Simulation summary

HSEsol predicts that orthorhombic V₄WRu in Cmmm has a lowest q = 0 optical phonon frequency ν_opt (minus sign if imaginary) of 183.2 cm⁻¹.

DFT (PBEsol) gives monoclinic Ba₃LaO₄ in C2/m (-3% biaxial strain in the (001) plane) a V/N of 18.6 Å³ per atom.